r²SCAN gives ordered Hf₀.₅Zr₀.₅Ge₂ in Amm2 a D_calc of 8.60 g/cm3, a ΔE vs. competing phases of -1 meV per atom, an atomization energy per atom of 5.15 eV/atom and a DOS at the Fermi level of 0.27 per eV per atom.
r2SCAN+rVV10 predicts that Ga₂Ag₂TeS₃ in C2 has a D_calc of 5.19 g/cm3, a ΔE vs. competing phases of 24 meV per atom and an atomization energy per atom of 3.54 eV/atom.